Simulation summary

| Formula | Space group | System | Theory | Remark | Result |
|---|---|---|---|---|---|
| amorphous InGaZnO4 with 6.9 OH per nm² | - | surface Ga atom (bonded to 4 O; 4.7 Å below the adsorbate-free surface's top heavy atom) beside the adsorbed product of the step O-Mg(C5H5)* + H2O → O-Mg(OH)* + CpH (earlier: MgCp2 binds at O-H and loses Cp as CpH), coverage 0.86 per nm² | r²SCAN on r²SCAN+rVV10 geometries | one small patch, and a learned potential made the glass; the surface is metastable, as it has a lower form; the product may have lower forms | Bader charge of Ga (ground state) 1.90 e; Bader charge of Ga (with the core hole, counting its charge) 2.26 e |
| Al3Sc | Pm-3m | Pd migration by the vacancy mechanism, on Al's site, paired with a vacancy of Al | DFT (r2SCAN) | not checked against measurements; activation energies built on it missed their lab check | migration barrier (in all three dimensions) 1.30 eV; top of the highest hop in which the guest moves (above the lowest guest-vacancy pair) 1.30 eV |
| CuAu-type NbIr | - | - | DFT-PBEsol | not checked against measurements; the lattice has imaginary phonons at 295 K in one or more functionals | Fermi surface area summed over both spins 53.6 Å⁻²; mean Fermi velocity 7.36 ×10⁵ m/s; density of states at the Fermi level 0.783 states/(eV atom) |
| amorphous SiO2 with 4.1 OH per nm² | - | reaction O-H* + Hf(NMe2)4 → O-Hf(NMe2)3* + HNMe2 (Hf(NMe2)4 = tetrakis(dimethylamido)hafnium) at a full inhibitor layer of acetic acid (bound by AcOH + OH* → C2H3O2* + H2O; 3.4 per nm²), less one molecule per cell,, 1.45 nm² cell | rev-vdW-DF2//r²SCAN+rVV10 | not checked against measurements; from a constrained structure, not a true saddle; one patch of a glass that a learned potential made; the slab has a lower form | transition-state energy (relative to the separated reactants) -0.72 eV; activation barrier (from the adsorbed state) 0.05 eV |